| compound | symmetry | method | theoretical direct gap E_g,dir [eV] |
|---|---|---|---|
| Pb₄CdTe₂Se₃ | Cm, No. 8 | DFT (r2SCAN) | 1.080 |